compound	symmetry	case	theory	remark	result
monoclinic HfTi₂PdNi₃P₄	Pm, monoclinic	at 6 GPa	HSE06	-	average DOS within approximately ±0.4 eV of the Fermi level 0.166 states/eV per atom
rhombohedral Hf₂Ti₂NbN₅	R3̄m, rhombohedral	-	optB86b-vdW	-	average DOS within approximately ±0.2 eV of the Fermi level 0.356 states/eV per atom
monoclinic Zn₂LaAuTe₄	P2/m, monoclinic	-	PET-OMat-S (machine-learned potential)	-	average volume per atom 28.1 A^3/atom
Cu2ZnGa2S5	Cm	-1.2% biaxial strain in the (010) plane	SevenNet-l3i5 (machine-learned potential)	-	E_strain 2.233 meV per atom; mean biaxial stress (tension positive) -1.557 GPa
tetragonal Pd₆NiAg	P4/mmm, tetragonal	+1% uniaxial strain along [001]	PBEsol	-	average volume per atom 14.3 A^3/atom
orthorhombic carbon disulfide	Pbcn, orthorhombic	at 1.5 GPa	optB88-vdW	doubtful	electron effective mass m* 1.08 m₀
post-perovskite Fe2O3	Cmcm	-2.4% biaxial strain in the (001) plane	MACE-MPA-0 (machine-learned potential)	-	E_strain 12.42 meV per atom; mean biaxial stress (tension positive) -8.297 GPa
Hf4TiSSe9	P3m1	-	r2SCAN+D3(BJ)-ATM	-	computed minimum direct band gap 0.314 eV
Mg2CdZnTe4	Cm	-1.5% uniaxial strain along [001]	HSE06	-	first-shell Te bond distance (max.) 2.838 angstrom
monoclinic Cu₂In₃Si₂	C2/m, monoclinic	-	r2SCAN	-	mean Si-site bond distance (CN = 10) 2.850 angstrom
orthorhombic NaCuSe	Cmme, orthorhombic	+1% biaxial strain in the (001) plane	DD-r2SCANH	-	computed band gap 3.42 eV
tetragonal TaAgGa₂	P4/mmm, tetragonal	on the lattice of TaCuGa2	PBEsol	-	Debye characteristic temperature from elastic data 364.3 K